Simulation summary

## Al<sub>2</sub>Ca<sub>4</sub>GaO<sub>10</sub>Sc (P2<sub>1</sub>/c), ion: H, by: interstitial, directions: 1
HSE06 (on a learned potential's structures, which DFT didn't relax again where its forces were small, with any size correction from that potential's own relaxations, and in HSE06's lattice) results
E<sub>m</sub> (H_i, lowest-barrier path, HSE06): 0.75 eV